DFT results

| compound | symmetry | functional | frequency of the lowest Γ-point optical mode (negative values denote imaginary frequencies) [cm^-1] |
|---|---|---|---|
| hexagonal Al₂AgAuO₄ | P6̄m2 | SevenNet-l3i5 (machine-learned potential) | 52.74 |
| monoclinic Ni₅Co₂Pt₄ | Cm | EAM (force field) | 78.34 |